Simulation summary

A complex of Cl incorporated on the O sublattice and an Al vacancy in alpha-Al2O3 in R-3c (charge +1, spin 1/2, about C1 symmetry, nucleus: Al with 6 O at 1.82 to 2.01 Å, 1.88 Å from the atom with the most spin) was studied in DD-PBE0 on HSE06 geometries (remark: the ground state is unsure; the isotropic part lacks core polarization), where its isotropic hyperfine parameter a for ²⁷Al equals -16.0 MHz and its b(²⁷Al) = (A∥ − A_iso)/2 equals 1.69 MHz.
Within rev-vdW-DF2 on r2SCAN+rVV10 geometries, the reaction Si-Si + HF → Si-F + H-Si of one molecule with one Si-Si bond in silicon-rich hydrogenated amorphous silicon nitride (SiN:H) with 13% H (modelled as Si52N56H16) (at one 2.34 Å bond picked as typical, with the attacked Si bonded to 3 N and 1 Si, and the leaving Si to 3 N and 1 Si at angles of 94°, 101° and 129° to the bond) (remark: barely checked against measurements; the glass is a bond-switching model; other bonds change too; probably about 0.2 eV too low, to judge by coupled cluster on molecules; the highest of 2 saddles) is found to have a ΔE‡ (relative to the separated gas molecule and glass) of 1.70 eV and an energy barrier relative to the most stable pre-reaction complex at the bond of 1.96 eV.
Within RPBE ΔSCF on r2SCAN+rVV10 geometries, a surface Ti atom (bonded to H and 8 Si, and to C and Ru of the adsorbate; level with the adsorbate-free surface's top heavy atom; one of 2 alike) beside intact adsorbed RuCp2 on bare (001) surface of C54-TiSi2 (coverage 0.64 per nm²) (remark: its lab check passed, but had no case like this; the thin slab distorts; the surface is metastable, as it has a lower form; partly dissociated, with a bond stretched by over 18%) is found to have a Ti 2p3/2 binding energy shift relative to the substrate peak of 0.49 eV.
Within PBEsol, interstitial H in a stack of orthorhombic Hf0.5Zr0.5O2 between TiN(111) electrodes with 5.6 more O per nm² (2.2 Å from the electrode's outer plane at interface 2, 6.3×10¹³ per cm²) (remark: one site in one model; the oxide holds a little charge at the Fermi level; only its sign was checked against measurements) is found to have an electron barrier shift (positive for an increase in effective work function) of 0.08 eV.
A Ga atom (neighbours O at 1.88, 1.88, 1.98 and 1.99 Å; H at 1.80 Å; nearest metal In at 2.99 Å; 1.8 Å from the defect) at an O vacancy holding one H (charge +1; as H on metal; the missing O was bonded to 1 In, 1 Ga and 1 Zn; nearest metals Ga at 2.0 Å, In at 2.1 Å, Zn at 2.7 Å, In at 3.1 Å and Ga at 3.4 Å) in a-InGaZnO4 obtained at a quenching rate of 270 K ps⁻¹ was studied in LAK on r2SCAN geometries (remark: such values missed their lab check; a learned potential made the glass; the sign means little, as η is near 1), where its ⁷¹Ga quadrupole coupling C_Q (eQV_zz/h) equals 4.7 MHz and its electric-field-gradient (EFG) asymmetry η equals 0.98.
the Ni–Ga pair (neutral atoms, isolated) (lowest electronic state found, relative to the separate atoms) was studied in scalar-relativistic Hartree-Fock (remark: not checked against measurements), where its interaction potential at an internuclear distance of 2 Å equals 1.835 eV.
The reaction Ga(Me2amd)2* + H(Me2amd)(g) → Ga(Me2amd)3* + H* (on O) (Me2amd = N,N'-dimethylacetamidinate) at a top Ga atom (originally bonded to 3 O) on clean β-Ga2O3(010) surface (1.37 nm² cell) was studied in r2SCAN+rVV10 (remark: not checked against measurements; a state may be metastable; crowded by its periodic images; the surface is metastable, as it has a lower form), where its reaction energy of ligand uptake equals -1.59 eV.
Within HSE06, interstitial H near the interface of pseudomorphic Si on Si0.75Ge0.25(001) (8.2 Å into the Si0.75Ge0.25 from interface 1, bonded to 2 Si at charge +1, bonded to 1 Si at charge -1) (remark: one site in one model; a metastable level; this method missed its lab check) is found to have a defect transition level (+1/0) above EV of Si0.75Ge0.25 of 0.75 eV, an energy from the +1/0 defect transition level up to the Si0.75Ge0.25 CBM of 0.25 eV, a (+1/0) charge transition level above the Si VBM of 0.92 eV, a (+1/0) charge transition level below the CBM of Si of 0.06 eV, a defect transition level (0/-1) above EV of Si0.75Ge0.25 of 0.30 eV and an energy from the 0/-1 defect transition level up to the Si0.75Ge0.25 CBM of 0.71 eV.